Simulation summary

YCa5O6 in C2/m; r2SCAN; V/N: 13.7 Å3/atom